crystal, theory, shortest Al-Al distance [Å]
Σ3 (111)[1-10] symmetric tilt grain boundary (coherent twin) in fcc Al, r2SCAN meta-GGA, 2.82